Computed values

orthorhombic Y<sub>2</sub>PtCu (space group Pmc2<sub>1</sub>); DFT (r2SCAN); bulk resistivity times mean free path along the axis where the product is largest 24.4 ×10⁻¹⁶ Ω m²
La2Cr2Si2N (space group C2/m); DFT (r2SCAN); nearest-neighbour bond length d(Cr–N) 1.98 Å; nearest-neighbour bond length d(Cr–Si) 2.53 Å; nearest-neighbour bond length d(La–N) 2.65 Å